DFT results

Formula, Space group, Theory, Result
monoclinic Ir2Ge5, C2/c, r2SCAN meta-GGA, density 10.50 g/cm³; energy above competing phases 80 meV/atom; cohesive energy 4.95 eV/atom; states at Fermi level 0.31 per eV per atom
tetragonal MoSn15Ge16Si32, P-4, r2SCAN meta-GGA, largest atomic moment 1.27 μB; magnetisation 0.00 T; lead of parallel spins over the best other order -4 meV per magnetic atom